DFT results

Formula	Space group	Functional	Remark	Paramagnetic-state electron thermal conductivity at 600 K from dynamical mean-field theory [W/(m K)]	DMFT-calculated S²/ρ in the PM phase at 600 K [μW/(cm K²)]
CrIrO4	Cmmm	r2SCAN+DMFT at 600 K	with mostly assumed scattering	6.3	0.0